First-principles data

Within LDA, GaS 4-layer slab, AbbA/BccB/CbbC/AccA stacking (stacking listed bottom to top, anions in uppercase) (remark: not checked against measurements) is found to have a valence band maximum relative to the vacuum above of -5.802 eV and a conduction band minimum relative to the vacuum above of -4.192 eV.
A Ga atom (neighbours O at 1.82, 1.86, 1.88 and 1.93 Å; nearest metal In at 3.10 Å; 3.34 Å from the defect) at an O vacancy holding one H (charge 0; as H on metal; the missing O was bonded to 4 In; nearest metals In at 2.1 Å, In at 2.1 Å, In at 2.1 Å, In at 2.6 Å and In at 2.9 Å) in amorphous indium gallium zinc oxide with an atomic ratio of In:Ga:Zn = 3:2:1 was studied in LAK on r²SCAN geometries (remark: not checked against measurements; a learned potential made the glass; it may ionize in a larger cell; the isotropic part lacks core polarization; this form is never the stable one in HSE06), where its isotropic ⁶⁹Ga hyperfine coupling equals 27.4 MHz, its principal ⁶⁹Ga hyperfine value (smallest in size) equals 25.3 MHz, its principal ⁶⁹Ga hyperfine value (middle in size) equals 26.5 MHz and its principal ⁶⁹Ga hyperfine value (largest in size) equals 30.4 MHz.
Within HSE06, the Ta–S complex (Ta_Hf–S_O) in monoclinic HfO2 (ground-state structure at each charge state q) (remark: not checked against measurements) is found to have a lowest principal value of the elastic dipole (positive if it expands the crystal) (charge +1, Fermi level at the valence band top) of -5.5 eV, a middle principal value of the elastic dipole (positive if it expands the crystal) (charge +1, Fermi level at the valence band top) of 2.3 eV and a highest principal value of the elastic dipole (positive if it expands the crystal) (charge +1, Fermi level at the valence band top) of 18.1 eV.
Within ωB97M-V//r²SCAN+rVV10, the reaction O-H* + O-ZnCl* → (O)2Zn* + HCl (later ligand exchange; following O-H* + ZnCl2 → O-ZnCl* + HCl; the grafted Zn is bonded to one O and one OH of the surface) on amorphous SiO2 with 4.1 OH/nm² (slab model with a 1.45 nm² lateral cell) (remark: r2SCAN+rVV10 missed its lab check on barriers; a lower path may exist; may be largely strain; one patch of a glass that a learned potential made; the saddle may be that of another motion) is found to have an activation barrier of 1.51 eV, a reverse barrier (from the adsorbed products) of 0.12 eV and an overall barrier (largest rise from any state to a later one, desorption included) of 1.88 eV.
Within PBEsol, the band of the bend of OH bonded to Ga (one mode per cell) at the reacting site after the step O-SiH2(NEt2)* + H2O → O-SiH2(OH)* + HNEt2 (earlier: SiH2(NEt2)2 binds at O-H and loses NEt2 as HNEt2) on amorphous InGaZnO4 with 6.9 OH/nm² (computational cell 1.2 nm² in area) (remark: not checked against measurements; one small patch, and a learned potential made the glass; the product may have lower forms) is found to have an infrared intensity (per cell, field normal to the surface) of 11 km/mol.
Zirconium replacing silicon at the Shockley partial of 90° character in Si in Fd-3m, no. 227 (Burgers vector 1/6⟨112⟩, line along ⟨110⟩, glide plane (111), core structure: glide set, with the double-period reconstruction, one defect per 15.4 Å of line) was studied in r2SCAN (remark: this method missed its lab check), where its binding energy to the dislocation (positive if they attract, Fermi level 0.07 eV above the valence band) equals 1.49 eV and its binding energy to the dislocation (positive if they attract, Fermi level 0.59 eV above the valence band) equals 1.49 eV.
Within HISS, Mn at the B position in c-BN (M_tot = 4 μ_B at q = 0, M_tot = 5 μ_B at q = -1) (remark: this method missed its lab check) is found to have a transition level above valence band (0/-1) of 3.12 eV and a transition level below conduction band (0/-1) of 3.54 eV.
the reaction SiCl* → Cl* + Si* on Si-terminated NbSi2(10-12) precovered with 3.9 N per nm² (1.53 nm² cell) was studied in harmonic transition-state theory on r²SCAN+rVV10//rev-vdW-DF2 (remark: the same calculation in rev-vdW-DF2 missed its lab check on clean surfaces' barriers; the surface itself rearranges; the layer has a lower arrangement that the search missed; the search may have missed a lower arrangement of the layer), where its log10 of the forward rate constant in s⁻¹ (200 °C) equals 6.1, its log10 of the forward rate constant in s⁻¹ (300 °C) equals 7.2 and its log10 of the forward rate constant in s⁻¹ (400 °C) equals 8.0.